Formula & Space group & System & Method & Remark & Result \\
\hline
orthorhombic Pt$_{2}$Nb & Immm & substitutional Pb impurity at the Pt site, 1-in-18 replacement & r2SCAN & - & lattice constant a 2.830 Å; lattice constant b 4.004 Å; lattice constant c 8.543 Å; mean distance from the doped site to its 12 nearest neighbours 2.902 Å; change in volume per atom 1.985 % \\
orthorhombic Ga$_{5}$InAs$_{3}$Sb$_{3}$ & Pmm2 & - & PBEsol & - & lattice constant a 4.211 Å; lattice constant b 4.217 Å; lattice constant c 17.87 Å \\
rhombohedral NbRbO$_{3}$ & R3m & - & HSE06 & - & lattice constant a 5.774 Å; lattice constant c 7.120 Å; density 5.486 g/cm³; mean distance to the nearest neighbour 2.050 Å; mean distance from Rb to its 12 nearest neighbours 2.897 Å \\
orthorhombic Zn$_{3}$BeO$_{4}$ & Pmn2$_{1}$ & - & r2SCAN & - & lattice constant a 6.163 Å; lattice constant b 5.350 Å; lattice constant c 5.011 Å \\
monoclinic ZnCd$_{3}$Mg$_{2}$Te$_{6}$ & Cm & substitutional Li impurity at the Mg site (site 1 of 2), x_Li = 16.7% & r2SCAN & - & lattice constant a 15.09 Å; lattice constant b 4.549 Å; lattice constant c 12.90 Å; mean distance from the doped site to its 4 nearest neighbours 2.754 Å; change in volume per atom -0.704 % \\
cubic AlNiRuTi & F$\bar{4}$3m & substitutional Mn impurity at the Ni site, 1-in-8 replacement & r2SCAN & - & lattice constant a 5.954 Å; mean distance from the doped site to its 8 nearest neighbours 2.545 Å; change in volume per atom -0.240 % \\
cubic NbTiSrBaO$_{6}$ & F$\bar{4}$3m & substitutional Sc impurity at the Sr site, 1-in-4 replacement & PBEsol & - & lattice constant a 7.985 Å; change in volume per atom 0.068 % \\
rhombohedral MoCrF$_{6}$ & R$\bar{3}$ & substitutional vanadium impurity at the Mo site, 1-in-4 replacement & HSE06 & - & lattice constant a 5.194 Å; lattice constant c 13.62 Å; mean distance from the doped site to its 6 nearest neighbours 1.951 Å; change in volume per atom -1.186 % \\
monoclinic Ga$_{2}$SeTe$_{2}$ & Cm & substitutional Pb impurity at the Ga site (next to 1 Se and 3 Te), 1-in-12 replacement & r2SCAN & - & lattice constant a 14.09 Å; lattice constant b 3.996 Å; lattice constant c 5.969 Å; mean distance from the doped site to its 4 nearest neighbours 3.016 Å; change in volume per atom 2.372 % \\
hexagonal SnTi$_{2}$ & P6$_{3}$/mmc & substitutional Cu impurity at the Sn site, 1-in-12 replacement & r2SCAN & - & lattice constant a 4.703 Å; lattice constant c 5.620 Å; mean distance from the doped site to its 11 nearest neighbours 2.841 Å; change in volume per atom -1.113 % \\
PrRu2P2 & I4/mmm & Y substituting for Pr, 1 in 5 & PBEsol & - & lattice constant a 4.022 Å; lattice constant c 9.620 Å; mean distance from the doped site to its 16 nearest neighbours 3.108 Å; change in volume per atom -0.533 % \\
Ta2Co3Al3 & P-4m2 & Ga substituting for Co (next to 4 Al, 4 Co and 4 Ta), 1 in 12 & PBEsol & doubtful & lattice constant a 3.774 Å; lattice constant c 7.660 Å; mean distance from the doped site to its 12 nearest neighbours 2.721 Å; change in volume per atom 1.434 % \\